Simulation summary

1. monoclinic O2Zr (space group P2_1/c, no. 14), Ni on the Zr site (NiZr), charge -1, spin 1/2, about C1 symmetry, nucleus: Zr with 7 O at 2.05 to 2.30 Å, 3.8 Å from the atom with the most spin: HSE06 (remark: hardly checked against measurements for such a metal; the isotropic part is numerically unsure by about 3 MHz; the isotropic part lacks core polarization) isotropic component of the ⁹¹Zr hyperfine tensor 5.62 MHz
2. O4SiZr (space group I4_1/amd, no. 141), vacant O site adjacent to N on the O site (VO–NO), charge 0, spin 1/2, about Cs symmetry, nucleus: Zr with 6 O at 2.07 to 2.27 Å and 1 N at 2.12 Å, 3.06 Å from the atom with the most spin: r2SCAN on HSE06 geometries (remark: this charge is never the stable one; the isotropic part is numerically unsure by about 3 MHz; the isotropic part lacks core polarization; in a test radical the isotropic part was over 25% off the all-electron value) isotropic component of the ⁹¹Zr hyperfine tensor 12.4 MHz
3. HfZrO4 (space group Pc), Sr on Hf's site next to Ta on Hf's site, polar orthorhombic phase, Hf and Zr in alternate (001) planes, charge -2, spin 1/2, about C1 symmetry, nucleus: Zr with 7 O at 2.07 to 2.23 Å, 3.44 Å from the atom with the most spin: PBEsol on HSE06 geometries (remark: hardly checked against measurements for such a metal; the isotropic part is numerically unsure by about 3 MHz; the isotropic part lacks core polarization) isotropic component of the ⁹¹Zr hyperfine tensor -6.97 MHz
4. α-Al2O3 (space group R-3c), C on Al's site next to Zr on Al's site, charge -1, spin 1/2, about C1 symmetry, nucleus: Zr with 7 O at 1.91 to 2.82 Å and 1 C at 2.24 Å, part of the defect, 2.24 Å from the atom with the most spin: HSE06 (remark: this charge is never the stable one; the isotropic part is numerically unsure by about 3 MHz; the isotropic part lacks core polarization) isotropic component of the ⁹¹Zr hyperfine tensor -19.7 MHz